Calculated properties

Crystal	Space group	System	Theory	Calculated minimum direct band gap [eV]	measured
monoclinic lead zirconium tin oxide (Pb2ZrSnO6)	Cm, No. 8	-	PBE	2.304	-
monoclinic silver phosphide (AgP2)	P21/c, No. 14	-1% biaxial strain in the (001) plane	HSE06@PBE	1.401	-
orthorhombic ordered W0.25Mo0.75Te2	Pmm2, No. 25	-0.8% biaxial strain in the (010) plane	TASK	1.032	-
hexagonal MoSeTe	P63mc, No. 186	-1.6% biaxial strain in the (0001) plane	PBEsol0	2.525	-
lanarkite-type Pb2MoO5	-	-	HSE06@PBE	4.269	-
YSc2In2N5	R3m	+1.5% uniaxial strain along [1-100]	PBEsol	1.084	-
orthorhombic ordered TlCl0.5I0.5	Amm2, No. 38	-2.4% biaxial strain in the (001) plane	PBE	1.769	-
monoclinic indium gallium aluminum nitride (In2GaAlN4)	Cm, No. 8	+0.75% uniaxial strain along [100]	HSE06@PBE	1.562	-
2H-SnS2	P-3m1, No. 164	-	vdW-DF-cx	1.291	smallest direct gap 2.88 eV (CdI2 type (C6), direct transition, optical absorption)
cubic cesium sodium yttrium fluoride (Cs2NaYF6)	Fm-3m, No. 225	-	r2SCAN	8.101	-
monoclinic cadmium zinc tungsten oxide (CdZnW2O8)	P2, No. 3	+3% uniaxial strain along [010], other dimensions held	LDA	2.896	-
InSbSe2Te	-	ultrathin sheet, on the lattice of BiSbSe2Te	PBE	1.160	-